Calculated properties

At the LAK on r2SCAN geometries level, an O atom (bonded to 1 In, 1 Ga and 1 Zn at 1.95 to 2.03 Å) in amorphous InGaZnO4 (defect-free, quenched sample 2) (remark: such values missed their lab check; a learned potential made the glass; the sign means little, as η is near 1) shows a ¹⁷O quadrupole coupling constant (C_Q) of -4.45 MHz. According to r²SCAN, an O atom (bonded to 2 In and 2 Zn; 3.40 Å from the defect) at interstitial H (charge +1; as a hydroxyl; nearest metals Zn at 2.4 Å, Zn at 2.4 Å, In at 2.6 Å, Zn at 2.8 Å and Zn at 2.9 Å) in amorphous In-Ga-Zn oxide (In:Ga:Zn = 3:1:1) (remark: such values missed their lab check; a learned potential made the glass) has a ¹⁷O quadrupole coupling constant (C_Q) of 4.90 MHz and an electric-field-gradient (EFG) asymmetry η of 0.03. At the HSE06 on r2SCAN geometries level, an O atom (bonded to 2 In, 1 Ga and 1 Zn; 3.26 Å from the defect) at an O vacancy holding one H (charge +1; as H on metal; the missing O was bonded to 4 In; nearest metals In at 2.1 Å, In at 2.3 Å, In at 2.3 Å, In at 2.5 Å and Ga at 3.5 Å) in amorphous In-Ga-Zn-O (In:Ga:Zn = 3:1:2) (remark: such values missed their lab check; a learned potential made the glass) shows a ¹⁷O quadrupole coupling constant (C_Q) of 3.07 MHz. At the r2SCAN with semicore states level, an O atom (bonded to 3 In and 1 Zn at 2.03 to 2.41 Å) in amorphous InZnO_x (In/Zn = 1/1) (defect-free, melt-quenched sample 1) (remark: such values missed their lab check; a learned potential made the glass) shows a ¹⁷O quadrupole coupling constant (C_Q) of 3.97 MHz.